Simulation summary

At the r²SCAN level, Zr5Sn3 (P63/mcm) shows a magnetic moment of 0.00 Bohr magnetons per atom.
According to rev-vdW-DF2, Sc3Ti2N4 (P-3m1, trigonal) has a magnetic moment of 0.00 Bohr magnetons per atom.
According to r²SCAN, CaMg4Ir (Pmma, orthorhombic) has a magnetic moment of 0.00 Bohr magnetons per atom.
According to r²SCAN, Al4GeO8 (C2/m) has a magnetic moment of 0.00 Bohr magnetons per atom.
According to r²SCAN, AlTi4N3 (P6_3/mmc, hexagonal) has a magnetic moment of 0.00 Bohr magnetons per atom.
At the r²SCAN level, Ba2LaCu2TaO8 (P4/mmm, tetragonal) shows a magnetic moment of 0.00 Bohr magnetons per atom.
At the r2SCAN+rVV10 level, Fe5B2 (C2/c) shows a magnetic moment of 1.65 Bohr magnetons per atom.
According to HSE, Tb2TeS2 (Pnma, orthorhombic) (remark: 4f moments left out) has a magnetic moment of 0.00 Bohr magnetons per atom.
At the r²SCAN level, Mg7Pt2Au2 (Imm2, orthorhombic) shows a magnetic moment of 0.00 Bohr magnetons per atom.
At the r²SCAN level, Sc3RuC4 (Immm, orthorhombic) shows a magnetic moment of 0.00 Bohr magnetons per atom.
At the LDA level, LiBa3Ti5Ta3O21 (Cmc2_1, orthorhombic) shows a magnetic moment of 0.00 Bohr magnetons per atom.
At the r2SCAN+rVV10 level, La2SiO5 (C2/c) shows a magnetic moment of 0.00 Bohr magnetons per atom.
According to r²SCAN, Ruddlesden-Popper Sr2NdMn2O7 (remark: 4f moments left out; the magnetic order is undecided) has a magnetic moment of 0.58 Bohr magnetons per atom.
At the r2SCAN+rVV10 level, cassiterite (tin dioxide) shows a magnetic moment of 0.00 Bohr magnetons per atom.
At the r²SCAN level, potassium zirconate (Pnma, orthorhombic) shows a magnetic moment of 0.00 Bohr magnetons per atom.
According to r²SCAN, Fe3NiP4 (Pm, monoclinic) has a magnetic moment of 0.20 Bohr magnetons per atom.